Simulation summary

compound  space group  case  theory  remark  integrated spin magnetization in the atom's Voronoi volume [electrons]
4H-SiC  -  Fe_i, 4H polytype, charge +1, spin 3/2, about C3v symmetry, nucleus: Fe with 6 C at 2.08 to 2.37 Å and 6 Si at 2.15 to 2.48 Å, part of the defect and with the most spin  DD-PBE0 on HSE06 geometries  -  2.505
diamond cubic Si  -  Ru_i, charge -1, spin 1/2, about D2d symmetry, nucleus: Si with 4 Si at 2.35 to 2.38 Å and 1 Ru at 2.68 Å, 2.68 Å from the atom with the most spin, mean of 2 alike  r²SCAN on HSE06 geometries  -  -0.002
low quartz (SiO2)  -  Zr_Si–O_i, charge +2, spin 1, about C1 symmetry, nucleus: Zr with 5 O at 1.89 to 2.36 Å, part of the defect, 3.45 Å from the atom with the most spin  DD-PBE0 on HSE06 geometries  -  -0.001
monoclinic HfO2  #14  Ni_i, charge -1, spin 1/2, about C1 symmetry, nucleus: Hf with 7 O at 2.06 to 2.32 Å and 1 Ni at 2.56 Å, 2.56 Å from the atom with the most spin  PBEsol on HSE06 geometries  this charge is never the stable one  0.103
beta-Si3N4  -  Al_Si–H_i, charge -1, spin 1/2, about Cs symmetry, nucleus: Si with 4 N at 1.70 to 1.75 Å, 3.0 Å from the atom with the most spin, mean of 2 alike  HSE  this charge is never the stable one  0.000